[r2SCAN+rVV10] α-cristobalite SiO2(101) with 4.9 single silanols per nm², reaction O-H* + RuCp2 → O-Ru(C5H5)* + CpH (first ligand exchange), 1.63 nm² cell: Bader net atomic charge on the reacting O atom, transition state = -1.57 e, Bader net atomic charge on the reacting H atom, transition state = 0.17 e, Bader net atomic charge on the reacting Ru atom, transition state = 0.78 e
[r2SCAN+rVV10] hydroxylated α-Al2O3(0001) surface (15.3 bridging OH nm⁻²), reaction O-H* + O-AlMe2* → (O)2AlMe* + CH4 (later ligand exchange; following O-H* + AlMe3 → O-AlMe2* + CH4; the grafted Al is bonded to one O and one OH of the surface), 1.37 nm² supercell: Bader net atomic charge on the reacting O atom, transition state = -1.58 e, Bader net atomic charge on the reacting H atom, transition state = 0.48 e, Bader net atomic charge on the reacting Al atom, transition state = 2.51 e, Bader net atomic charge on the reacting C atom, transition state = -0.58 e
[r2SCAN+rVV10] amorphous HfO2 surface bearing 6.7 OH groups per nm², reaction Hf(NMe2)4 → HfC8H24N4(H)* (in which the surface's O-H bond parts, with what it took from the surface in brackets; Hf(NMe2)4 = tetrakis(dimethylamido)hafnium) at a full inhibitor layer of bis(dimethylamino)dimethylsilane (bound by SiMe2(NMe2)2 + H* → SiC4H12N* + C2H7N; 1.7 per nm²), less one molecule per cell,, surface cell area 1.19 nm² (remark: one patch of a glass that a learned potential made; other bonds change too): Bader net atomic charge of the reacting O at the saddle point = -1.34 e, Bader net atomic charge of the reacting H at the saddle point = 0.56 e, Bader net atomic charge of the reacting N at the saddle point = -1.24 e